Simulation summary

Formula, System, Functional, Remark, Segregation energy from the same defect in bulk TiSi2 (negative if bound) [eV]
diffusion of the pair of substitutional Cl and a vacancy on Si sites along the (101) twin boundary in C54 TiSi2, a < b < c, RPBE, not checked against measurements, -1.31